{"compound": "SnTa2O6", "space_group": "C2/m", "system": "(110) slab, film thickness 14.1 Å", "method": "MACE-MPA-0 (machine-learned potential)", "remark": "doubtful: the cells may differ in a second way, such as a distortion that only some of them made, so their differences needn't come from the stated change", "surface energy [J/m^2]": 0.5}
{"compound": "Fe3In", "space_group": "P63/mmc", "system": "(10-10) surface, 9.3 Å film", "method": "MACE-MPA-0 (machine-learned potential)", "surface energy [J/m^2]": 1.1}
{"compound": "YAu6Al", "space_group": "C2/m", "system": "(010) surface, 6.5 Å film", "method": "DFT (r2SCAN)", "surface energy [J/m^2]": 1.0}
{"compound": "Mn2TiSe4", "space_group": "Cm", "system": "(010) surface, 3.5 Å film", "method": "hybrid DFT (HSE06)", "remark": "doubtful: it includes the strain energy of another functional's geometry", "surface energy [J/m^2]": 0.1}